Simulation summary

As measured, unstrained SnTe (cubic, Fm-3m) has a bulk modulus of 43.3 GPa (single crystal, 250 K, from single-crystal elastic constants).
Q: What does GGA-PBEsol give for tin telluride (#166) (in the GeTe lattice)?
A: The bulk modulus is 92 GPa.

In experiments on SiC (cubic, F-43m), the bulk modulus is 210 GPa (293 K, polycrystal average from single-crystal data).
Task: estimate the GGA-PBE result for rock-salt silicon carbide (#225).
Answer: bulk modulus 247 GPa

Task: estimate the PET-OMAD-S (machine-learned potential) result for ordered Ta₀.₄Nb₀.₆As (#166).
Answer: bulk modulus 152 GPa

In the lab, YAlO3 (GdFeO3-type perovskite, Pnma) shows a bulk modulus of 192 GPa (isothermal, from high-pressure compression).
Task: estimate the MACE-MPA-0+D3(BJ) (machine-learned potential) result for yttrium orthoaluminate (#167) (remark: doubtful: the cell is unstable against strain in DFT).
Answer: bulk modulus 201 GPa